DFT results

DyPSe3S [P-1], Dy self-interstitial (Dy(i)), in the growth that favours it most by r²SCAN+rVV10 with HSE06 band edges (remark: further charges may be stable) => midgap formation energy 2.52 eV
LiGeBO4 [I-4], Pm substitutional on Li (Pm(Li)) by HSE (remark: further charges may be stable; 4f levels left out) => (2+/0) transition level above the valence band 4.49 eV, (2+/0) transition level below the conduction band 2.30 eV
strontium hexafluorozirconate [Cmme], F-site vacancy (V(F)), site 16o at 0.19 0.13 0.74, in the growth that favours it most by r²SCAN with HSE06 band edges => ΔEf(q = +1) with the Fermi energy at the VBM -5.96 eV, ΔEf(q = 0) with the Fermi energy at the VBM 0.35 eV, ΔEf(q = -1) with the Fermi energy at the VBM 8.70 eV
LiHo3Ge2O8F2 [C2/c], S on F's site by r²SCAN with HSE06 band edges (remark: further charges may be stable; 4f levels left out) => (3+/+) transition level above the valence band 2.41 eV, (3+/+) transition level below the conduction band 3.77 eV, (+/0) donor level above the valence band 2.48 eV, (+/0) donor level below the conduction band 3.70 eV, (0/−) acceptor level above the valence band 2.65 eV, (0/−) acceptor level below the conduction band 3.53 eV
zirconium germanate [I41/a], Zr-site vacancy (V(Zr)), in the growth that favours it most by r²SCAN with HSE06 band edges (remark: further charges may be stable) => midgap formation energy 3.99 eV
Au2InGa (100) surface [P21/m], top layer Ga, then In by r²SCAN => electron work function 4.27 eV
Cu2HgSiTe3S (010) surface [Cm], top layer CuTe, then HgSiTeS by r²SCAN+rVV10 => γ_surf 0.56 J m⁻²
cubic boron arsenide [F-43m], Be–vacancy defect pair (Be(B)–V(As)) by r²SCAN (remark: Be_B–v_As(-1) can rearrange into a lower defect; Be_B–v_As can rearrange into a lower defect) => (0/−) acceptor level above the valence band 0.76 eV
SrCaSn2O6 (100) surface [Pmn21], top layer SrCaO2, then 2 O and, on the other side, top layer 2 O, then 2 Sn by r²SCAN => averaged surface energy E_surf 1.34 J m⁻², filled surface-state position with respect to the VB maximum 0.15 eV, empty surface state depth below EC 0.96 eV, azimuthally averaged mean surface stress (tensile > 0) 1.9 N/m
La2Fe2S5 (100) surface [Cmc21], top layer La2Fe2S5, then La2Fe2S5 by r²SCAN => γ_surf 0.95 J m⁻²
rhombohedral germanium telluride, N substitutional on Te (N(Te)), in the growth that favours it most by r²SCAN+rVV10 with HSE06 band edges => midgap formation energy 2.02 eV
baddeleyite (zirconium dioxide), Cl–Nb defect pair (Cl(O)–Nb(Zr)) by r²SCAN => binding energy of the complex (Cl(O)^{•} + Nb(Zr)^{•} -> (Cl(O)-Nb(Zr))^{••}, positive = bound) -0.21 eV, binding energy of the complex (Cl(O)^{•} + Nb(Zr)^{×} -> (Cl(O)-Nb(Zr))^{•}, positive = bound) 0.22 eV, binding energy of the complex (Cl(O)^{•} + Nb(Zr)′ -> (Cl(O)-Nb(Zr))^{×}, positive = bound) 0.72 eV, binding energy of the complex (Cl(O)^{×} + Nb(Zr)′ -> (Cl(O)-Nb(Zr))′, positive = bound) 0.60 eV, binding energy of the complex (Cl(O)′ + Nb(Zr)′ -> (Cl(O)-Nb(Zr))′′, positive = bound) 0.45 eV
BaCoN3 (001) surface [C2/m], top layer N, then N and Ba, from the bulk band edges by HSE => CBM depth below vacuum 2.50 eV
SnSiSe3 [P21/c], P on Si's site, in the growth that favours it most by r²SCAN+rVV10 with HSE06 band edges (remark: further charges may be stable) => midgap formation energy 0.94 eV
Sr2Au3InGe4 (112) surface [P-4m2], top layer Au, then Ge by r²SCAN => electron work function 3.94 eV
Cu2Cd3Br8 [C2/m] by r²SCAN+rVV10 => relaxation strain of the exfoliated layer -0.4 %, bulk interlayer spacing 6.32 angstrom, shortest interatomic distance between layers 3.43 angstrom